DFT results

When N2 on the Mo/Si-terminated (110) surface of tetragonal MoSi2 is calculated with optB88-vdW//rev-vdW-DF2 (remark: the same calculation in rev-vdW-DF2 missed its lab check), the E_ad (negative = bound) is -1.00 eV and the formation energy referenced to gas-phase NH3 and H2 is 0.55 eV.